At the r²SCAN level, an In atom occupying a Zn lattice site (In(Zn)) in SnZnRh₄Sc₂ (space group R3̄m, no. 166) (1 out of 4) shows an electronic density of states near the Fermi level (within about 0.4 eV) of 0.405 states/eV per atom. According to r²SCAN, a (100)-oriented Pt₃Co₈ surface (space group C2/m, no. 12) (3.9 Å thick) has an electronic density of states near the Fermi level (within about 0.2 eV) of 0.857 states/eV per atom, a spin polarization near the Fermi level of -62.78 % and a maximum spin magnetic moment on a single atom of 2.164 μB. At the HSE level, a (101̄0)-oriented Bi₂In₆Co surface (space group P6̄2m, no. 189) (6.9 Å thick) (remark: doubtful) shows an electronic density of states near the Fermi level (within about 0.2 eV) of 0.489 states/eV per atom. At the rVV10 level, a Pd atom occupying a Cd lattice site (Pd(Cd)) in zinc blende cadmium sulfide (space group F4̄3m, no. 216) (1 out of 16) shows a M_tot per cell of 1.998 μB and a maximum spin magnetic moment on a single atom of 0.867 μB. At the optPBE-vdW level, a film with its surfaces parallel to the (110) planes of Al₄Mn (approximately 9 Å thick, {210} in cubic notation) shows an electronic density of states near the Fermi level (within about 0.2 eV) of 0.543 states/eV per atom, a spin polarization near the Fermi level of 2.69 % and a maximum spin magnetic moment on a single atom of 1.888 μB. At the GFN1-xTB (tight binding) level, Al₈P₅BiAs₂ (space group Pm, no. 6) shows a maximum zone-centre phonon frequency ω_max of the modelled cell of 386.7 1/cm. According to AM05, CuBC₄N₄ (copper(I) tetracyanoborate) (space group P4̄3m, no. 215) has a computed largest Eg near the Fermi energy of 3.342 eV and a computed electronic gap between occupied and empty levels of 3.342 eV. At the PET-OMAD-S+D3(BJ) (machine-learned potential) level, ordered In₀.₄Ga₀.₂Al₀.₄Sb (space group I4̄m2, no. 119) shows a cell volume per atom of 30.0 A^3/atom. At the r2SCAN+D3(BJ)-ATM level, Ru₂Ti₃ (space group P4/mmm, no. 123) shows an electronic density of states near the Fermi level (within about 0.2 eV) of 0.568 states/eV per atom. At the MACE-MPA-0+D3(BJ) (machine-learned potential) level, a Pt atom occupying an Ir lattice site (Pt(Ir)) in IrCs₃O₄ (space group I4/mmm, no. 139) (1 out of 4) shows an energy of substitution of 1.01 eV. At the r²SCAN level, Y2Sc4AsS5 (space group P1) shows a formation energy per atom of -2.10 eV atom⁻¹. At the TM level, a film with its surfaces parallel to the (100) planes of BiIn₂Sr (about 10 Å thick, orientation given in the ordered crystal's axes, with aluminum in place of the outermost indium) shows a vacuum work function of 3.90 eV. At the OFR2 level, Ni₃PdRu₂GeSi₂ (space group Amm2, no. 38) shows an electronic density of states near the Fermi level (within about 0.4 eV) of 0.589 states/eV per atom and a ΔH_mix relative to Pd₃Ni₃GeSi₂ (P6̄2m) and Ru₃Ni₃GeSi₂ (P6̄2m) of 23.00 meV/atom. According to rVV10, a neutral S vacancy defect (v(S)) (next to 3 Mo) in ordered W₀.₂₅Mo₀.₇₅STe (space group Pmm2, no. 25) (24 atoms per supercell, pure elements as reference) has a defect formation energy of 3.12 eV. According to MACE-MPA-0 (machine-learned potential), a neutral Ni vacancy defect (v(Ni)) in Ni₂PdPt (space group P4/mmm, no. 123) (32 atoms per supercell, pure elements as reference) has a defect formation energy of 1.10 eV. According to HSE, a (100)-oriented CoTi₃ surface (space group Imm2, no. 44) (8.6 Å thick) has an electronic density of states near the Fermi level (within about 0.2 eV) of 0.748 states/eV per atom. According to GGA-PBEsol, neutral S on the Rh site (S(Rh)) in Rh₂PdS₄ (space group I4₁/amd, no. 141) (28 atoms per supercell, pure elements as reference) has a defect formation energy of 1.80 eV. At the TPSS level, a two-dimensional structure of CrI₃ (chromium triiodide) shows a VBM depth below vacuum of 5.91 eV. At the GGA-PBEsol level, the (100) surface of BaCuCrAs2 (space group I-4m2) (4.1 Å film) shows an electronic density of states near the Fermi level (within about 0.2 eV) of 0.350 states/eV per atom, a spin polarization near the Fermi level of 100 % and a maximum spin magnetic moment on a single atom of 2.937 μB. At the HSE06+D3(BJ) level, a P atom occupying a Te lattice site (P(Te)) (next to 3 Sb) in BiSb₂Te₃ (space group P3̄m1, no. 164) (1 out of 18) (remark: doubtful) shows an energy of substitution of 0.79 eV. At the PET-OMat-S (machine-learned potential) level, CuCo₃Pt₂Ti₂ (space group Pm, no. 6) shows a bulk elastic modulus of 176 GPa. According to SOGGA, BiZr₂Sc₂As (space group I4mm, no. 107) has an electronic density of states near the Fermi level (within about 0.4 eV) of 0.866 states/eV per atom. According to rev-vdW-DF2, a two-dimensional structure of CuC₄NH₃I (space group P1̄, no. 2) (N = 2 layers) has an E_vac − E_CBM of 3.82 eV. At the HSE level, a Sc atom occupying a Ca lattice site (Sc(Ca)) in GaCaSrSi (space group Amm2, no. 38) (1 out of 7) shows an energy of substitution of 0.13 eV. At the HSE level, a (100)-oriented HgBeS₂ surface (space group Pmn2₁, no. 31) (5.5 Å thick) shows an average nearest-neighbor distance ⟨dNN⟩ of 2.151 Å, a vertical distance between the film's topmost and bottommost nuclei of 4.307 Å and a minimum atomic pair distance r_min of 2.013 Å. According to PBEsol+DMFT, WTiO₃ (space group C2/m, no. 12) has a long-time d-shell moment in the paramagnet (maximum over sites) of 0.346 μB, a largest instantaneous d-shell magnetic moment of 1.348 μB and an effective mass enhancement of 1.399. According to GGA-PBEsol, In₂Au₂Mg₃Ge₂ (space group Cm, no. 8) has a Ge–neighbour distance averaged over the 4 closest atoms of 2.668 Å and an In–neighbour distance averaged over the 4 closest atoms of 2.727 Å. At the BEEF-vdW level, InZnLa (space group C2/m, no. 12) shows a cell volume per atom of 26.3 A^3/atom. According to BEEF-vdW, a (112̄0)-oriented Al₄NP₃ surface (space group R3m, no. 160) (5.5 Å thick) (remark: doubtful: it includes the strain energy of another functional's geometry) has an E_surf of 0.83 J m-2. According to GGA-PBEsol, the (100) surface of LaVO4 (space group P4/nbm) (11.5 Å film) has an E_surf of 0.46 J m-2. According to BEEF-vdW, a neutral O vacancy (site 1 of 3) in AgInSe2O8 (space group C2/m) (36-atom cell, from the pure elements) (remark: doubtful: it includes the strain energy of another functional's geometry) has a defect formation energy of 0.58 eV. According to GGA-PBEsol, GaCoMo₄Se₇S (space group R3m, no. 160) has a formation energy per atom of -0.46 eV atom⁻¹.